CHCHCC(ads) → C₂H₂(ads) + C2(ads) on η2-phase CuAl(001), Al/Cu-terminated, Miller indices referred to axes b < c < a was studied in rev-vdW-DF2, where its d(C–C) at the saddle point for the bond being cleaved equals 2.10 Å, its magnitude of the imaginary frequency at the transition state in the rigid-slab approximation equals 317 cm⁻¹, its net adsorbate charge at the transition state from Bader analysis equals -3.01 e and its change in forward activation energy on including zero-point energy equals -0.08 eV.

Within rev-vdW-DF2, scission of surface-bound CH₃C(O)₂CHCO into surface-bound CH₃C(CH)(O)O and CO on Ir(100) is found to have a d(C–C) at the saddle point for the bond being cleaved of 1.70 Å, a magnitude of the imaginary frequency at the transition state in the rigid-slab approximation of 311 cm⁻¹, a net adsorbate charge at the transition state from Bader analysis of -1.00 e and a change in forward activation energy on including zero-point energy of -0.06 eV.